Calculated properties

Task: estimate the r²SCAN result for Cu₂PdCo₅ in R3m.
Answer: density of states within about 0.2 eV of the Fermi level 0.664 states/eV per atom, spin polarisation near the Fermi level -56.24 % and largest spin moment on one atom 2.002 μB

Task: estimate the SOGGA11 result for Al₃FeZr₂ in P6₃/mmc (remark: not the ground state).
Answer: density of states within about 0.4 eV of the Fermi level 0.978 states/eV per atom and spin polarisation near the Fermi level 4.20 %

Q: What does PBEsol give for Ir₃PuB₂ in P6/mmm (+2.4% (0001) biaxial strain, out-of-plane dimension fixed)?
A: The density of states within about 0.2 eV of the Fermi level is 1.088 states/eV per atom, the spin polarisation near the Fermi level is 88.50 %, the largest spin moment on one atom is 4.856 μB, the energy relative to the unstrained cell is 26.69 meV/atom and the mean in-plane stress, positive in tension is 12.70 GPa.

Task: estimate the r2SCAN+D3(BJ) result for HfS₃ (hafnium trisulfide) in P2₁/m (+1% [010] uniaxial strain, lateral dimensions fixed).
Answer: energy relative to the unstrained cell 0.980 meV/atom and uniaxial stress, positive in tension 1.671 GPa

Q: What does rVV10 give for C₂₂H₁₂S₄ in P1̄ (remark: doubtful: the cell isn't fully relaxed)?
A: The mean electron mass is 2.72 m_e.

Q: What does HSE06 give for Cd₃SnSeTe₃ in Amm2 (sheared by +3% between the [100] and [010] axes)?
A: The computed smallest direct gap is 1.416 eV, the energy relative to the unstrained cell is 1.007 meV/atom and the shear stress is 0.327 GPa.

Task: estimate the HSE06 result for Zn₄Cd₃Te₇ in Cm.
Answer: lattice constant a 14.81 Å, lattice constant b 4.460 Å, lattice constant c 13.46 Å, density 5.604 g/cm³, mean distance to the nearest neighbour 2.699 Å and β of the conventional cell 95.91 °

Task: estimate the WC result for NiPdScCd in F4̄3m.
Answer: bulk modulus 140 GPa

Q: What does PET-OMat-S (machine-learned potential) give for Ni₆CrHf in Pmm2?
A: The bulk modulus is 182 GPa.

Task: estimate the r²SCAN result for AgCuTiF₈ in P3m1 (pressurized to 4 GPa).
Answer: spin polarisation near the Fermi level -56.88 %

Task: estimate the PET-OMat-S (machine-learned potential) result for Au₄Pd₄Mg in I4/mmm.
Answer: lowest optical phonon at the zone centre (negative if imaginary) 73.56 cm⁻¹

Q: What does PBEsol give for TaBaO₃ in Pm3̄m?
A: The density is 9.017 g/cm³, the mean distance to the nearest neighbour is 2.204 Å, the lattice constant a is 4.071 Å and the mean distance from the Ta site to its 6 nearest neighbours is 2.035 Å.